baddeleyite-type HfO₂, copper–scandium complex (Cuᵢ–Sc_Hf), energetically preferred configuration in each charge state by DFT (r2SCAN) (remark: not checked against measurements) → relaxation volume (charge +2, Fermi level at the valence band top) 6.0 Å³, relaxation volume (charge +2, Fermi level at the conduction band bottom) 7.8 Å³, slope of the formation energy with tensile biaxial strain in the (001) plane (charge +2, Fermi level at the valence band top) -117 meV/%, slope of the formation energy with tensile strain under uniaxial stress along [100] (charge +2, Fermi level at the valence band top) -51 meV/%
bare Ru(0001), band of the torsion of CH3 bonded to N (6 modes per cell) at the reacting site after the step Ti(NMe2)4 → Ti(NMe2)3* + NMe2*, 1.0 nm² cell by DFT (PBEsol) (remark: such values missed their lab check in r2SCAN+rVV10; the product may have lower forms) → harmonic wavenumber (intensity-weighted mean) 314 cm-1
amorphous In-Ga-Zn oxide (In:Ga:Zn = 1:1:4), O atom (bonded to 2 Ga and 1 Zn; 3.35 Å from the defect) at an O vacancy holding one H (charge -1; as H on metal; the missing O was bonded to 1 Ga and 2 Zn; nearest metals Ga at 1.6 Å, Zn at 1.7 Å, Zn at 2.3 Å, Zn at 3.1 Å and Zn at 3.2 Å) by LAK on r2SCAN geometries (remark: such values missed their lab check; a learned potential made the glass; metals trap two of the electrons, and in HSE06 such forms are almost never as stable as charge +1) → quadrupole coupling C_Q of ¹⁷O 2.44 MHz
Ga_As centre near the interface of HfO₂-capped GaAs(110), depth 1.1 Å into GaAs from interface 1 (top GaAs(110)/HfO₂ interface), bonded to 3 Ga and 1 Hf by DFT (r2SCAN) (remark: one site in one model; the same calculation in HSE06 missed its lab check) → effective correlation energy U (charge +1) 0.23 eV
clean wurtzite ZnO(10-10), ordered monolayer of the carboxylic acid C7HF5O2 (R-COOH → RCOO* + H*, R = pentafluorophenyl, H* on a surface anion), 3.98 × 10¹⁴ molecules/cm², 2 per cell by r2SCAN+rVV10 on rev-vdW-DF2 geometries (remark: this kind of calculation missed its lab check; such changes were mostly too negative) → change in work function on coating (the step in the vacuum level, with no band bending) 0.80 eV
α-cristobalite SiO2(101) with 4.9 single silanols per nm², reaction O-SiF3* + H2O → O-SiF2(OH)* + HF (co-reactant's ligand exchange; following O-H* + SiF4 → O-SiF3* + HF; the grafted Si is bonded to one O of the surface), 1.63 nm² cell by transition-state theory on rev-vdW-DF2//r2SCAN+rVV10 (remark: r2SCAN+rVV10 missed its lab check on barriers; a higher saddle may lie on the way; the products lie above the transition state) → log10 of the rate constant of crossing the barrier in s⁻¹ (from the adsorbed state, 300 °C) 5.8, log10 of the rate constant of crossing the barrier in s⁻¹ (from the adsorbed state, 400 °C) 6.5
Y lattice diffusion in face-centred cubic Rh by DFT (r2SCAN) (remark: this method missed its lab check) → activation energy including any defect formation 3.13 eV
NiCl₂ + SiH₂Cl₂ → NiH(SiHCl₂)Cl₂ (gas phase, oxidative addition) by ωB97X-D3(BJ) (remark: spin-contaminated; a species has a lower, rearranged form; a species is a high-lying singlet, not what would really form) → reaction entropy at 298 K and 1 bar -133.5 J/(mol K), zero-point contribution to the reaction enthalpy -7.3 kJ/mol
B1 MgO, germanium incorporated on the magnesium sublattice, charge +1, spin 1/2, about Oh symmetry, nucleus: Mg with 6 O at 2.07 to 2.15 Å, 4.24 Å from the atom with the most spin, mean of 6 alike by hybrid DFT (HSE06) (remark: this charge is never the stable one; the isotropic part lacks core polarization) → isotropic ²⁵Mg hyperfine coupling a -4.33 MHz, axial ²⁵Mg hyperfine coupling b (A∥ = a + 2b) -0.34 MHz
non-crystalline In-Ga oxide of metal composition In:Ga = 1:5, Ga atom (bonded to 5 O; 3.50 Å from the defect) at an O vacancy with two H 4.2 and 7.2 Å away (charge +2; as one H on metal and a hydroxyl; the missing O was bonded to 3 Ga; the metals nearest to the vacant site are Ga at 1.9 Å, Ga at 2.2 Å, Ga at 2.3 Å, Ga at 3.0 Å and Ga at 3.0 Å) by HSE06 on r2SCAN geometries (remark: such values missed their lab check; a learned potential made the glass) → quadrupole coupling C_Q of ⁷¹Ga 16.5 MHz
transition state of the gas-phase protolysis Nb((CH3)3CN)(N(CH3)2)3 + CH3CH(CH3)OH → Nb(CH3CH(CH3)O)((CH3)3CN)(N(CH3)2)2 + HN(CH3)2, on the singlet potential energy surface by ωB97X-D3(BJ) → Nb-N distance (breaking bond) 2.18 Å, Nb-N Mayer bond order (breaking bond) 0.65, H-O distance (breaking bond) 1.11 Å, H-O Mayer bond order (breaking bond) 0.62, Nb-O distance (forming bond) 2.28 Å, Nb-O Mayer bond order (forming bond) 0.45
monoclinic ZrO₂ (P2₁/c), hydrogen–niobium complex (Hᵢ–Nb_Zr), charge -1, spin 1/2, about C1 symmetry, nucleus: O with 3 Zr at 2.09 to 2.25 Å, 1 H at 2.16 Å and 1 Nb at 2.18 Å, 2.18 Å from the atom with the most spin by DD-PBE0 on HSE06 geometries → isotropic ¹⁷O hyperfine coupling a 3.58 MHz, axial ¹⁷O hyperfine coupling b (A∥ = a + 2b) -2.89 MHz, quadrupole coupling eQVzz/h of ¹⁷O -1.44 MHz, net spin on the atom (in its Voronoi cell) 0.025 electrons
perovskite CaTiO₃:Mg,Nb (1 Mg_Ti + 2 Nb_Ti per 8 f.u.), lowest-energy configuration found, zero stress, space group P1, pseudocubic axes a ≤ b ≤ c, single-domain response at 0 K and constant strain by DFT (LDA) (remark: the same calculation in r2SCAN+rVV10 missed its lab check; the cell is polar, so this may be a frozen ferroelectric's response; r2SCAN+rVV10 overestimates undoped CaTiO3's permittivity) → lowest principal static permittivity 71.5, middle principal static permittivity 134, highest principal static permittivity 183
the reaction SiHCl3* → SiHCl2* + Cl* on Ni-terminated δ-Ni2Si(100) (axes b < a < c) precovered with 13.4 Si per nm², 1.05 nm² cell by harmonic transition-state theory on r2SCAN+rVV10//rev-vdW-DF2 (remark: the same calculation in rev-vdW-DF2 missed its lab check on clean surfaces' barriers) → log10 of the forward rate constant in s⁻¹ (200 °C) 6.7, log10 of the forward rate constant in s⁻¹ (300 °C) 7.6, log10 of the forward rate constant in s⁻¹ (400 °C) 8.3, log10 of the reaction probability per collision from the gas (300 °C) -4.4
H₂S-covered zinc-blende ZnS(110) (one H₂S per top Zn), a third of them dissociated into SH and H, etch step *Zn + *SH + HF(g) + H2O(g) → *Zn-F + H2O(g) + H2S(g) (HF turning SH into H2S, with H2O as the proton's relay), 1.22 nm² slab cell by r2SCAN+rVV10 (remark: the reference surface relaxed to a lower form) → lower bound on the transition state's imaginary frequency 80 cm-1
InGaZnO4 (P2/m), Li on Zn's site next to N on O's site, with its cations ordered, on the O site with 2 Ga + 2 Zn neighbours at a mean 1.99 Å, net spin 1 μB at charge +3 and 2 μB at charge +2, in a metastable form at charge +2 by DD-r2SCAN (remark: one charge is never the lowest (negative U); from an extrapolated curve; such values missed their lab check) → relaxation energy (charge +2, from the geometry of charge +3) 1.37 eV, Huang Rhys factor (charge +2, from the geometry of charge +3) 45
β-PbF₂ (111) surface, top Pb atom (originally bonded to 7 F) carrying 2 Cl (the surface has 2 F fewer), 1.35 nm² slab cell by r2SCAN+rVV10 → Bader charge of the Pb atom 1.52 e, total Bader charge of the ligands -1.48 e, outward displacement of the Pb atom -0.15 Å, length of the Pb atom's shortest bond to the surface 2.38 Å, number of the Pb atom's remaining bonds to the surface 5
Ta (P4₂/mnm), interstitial nickel (Niᵢ) diffusion by DFT (r2SCAN) (remark: this method missed its lab check; a lower path may be missing) → energy of the highest saddle above the substitutional guest 2.78 eV
GeS₂ with an amorphous structure, reaction S-S + H2O → S-OH + H-S of one molecule with one S-S bond, typical homopolar bond of 2.02 Å, target S with 1 S and 1 Ge neighbours, departing S with 1 S and 1 Ge neighbours, making 105° with the bond by rev-vdW-DF2 on r2SCAN+rVV10 geometries (remark: not checked against measurements; a learned potential made the glass) → energy of the molecule beside the bond before it reacts (relative to the free gas and the empty glass) -0.37 eV
TiSi (Pnma), beryllium incorporated on the titanium sublattice by optB86b-vdW on r2SCAN geometries (remark: not checked against measurements) → solution energy (against bulk Be and bulk Ti) 3.25 eV
Mo (Im-3m), Ru-H pair (Ru on Mo's site and interstitial H), 108-site supercell by DFT (r2SCAN) → Ru-H distance (in the most stable configuration found) 1.75 Å
Al2SbAs (P-4m2), interstitial Ru, an ordered alloy by hybrid DFT (HSE06) (remark: a lower state may be missing; spin-orbit coupling matters here, and is left out; less sure for a partly filled d or f shell; this method missed its lab check) → transition level above valence band (+1/0) 0.77 eV, transition level below conduction band (+1/0) 0.58 eV
Si₄₄O₆₆ model of amorphous SiOₓ with x = 1.5, reaction Si-O + H2 → Si-H + H-O of one molecule with one Si-O bond, product of attack on a representative 1.6 Å Si–O bond, attacked Si initially coordinated by 4 O, leaving O by 2 Si at 156° to that bond by r2SCAN+rVV10 (remark: the glass is a bond-switching model; the attacked bond doesn't fully break) → Bader charge of the attacked Si 3.15 e, Bader charge of the leaving O -1.54 e, Bader charge of the molecule's attacking H -0.66 e, Bader charge of the transferred H 0.69 e
amorphous multicomponent oxide with In, Ga and Zn cations in a mole ratio of 2:1:3, In atom (with a share of the trapped electrons; neighbours O at 2.14, 2.21, 2.33 and 2.36 Å; nearest metal Ga at 2.86 Å; 1.87 Å from the defect) at an O vacancy holding one H (charge -1; as H on metal; the missing O was bonded to 2 In and 1 Ga; nearest metals In at 1.9 Å, Ga at 1.9 Å, In at 2.4 Å, Zn at 2.6 Å and Zn at 3.3 Å) by DFT (r2SCAN) (remark: not checked against measurements; a learned potential made the glass; it may ionize in a larger cell; metals trap two of the electrons, and in HSE06 such forms are almost never as stable as charge +1; without the cell's charged background, about 0.2 eV higher per unit of positive charge; with the core hole its sign may differ) → initial-state In 1s binding-energy shift (relative to its element's mean in the defect-free film) 0.26 eV, initial-state In 1s binding-energy shift (relative to the same atom without the defect) 0.14 eV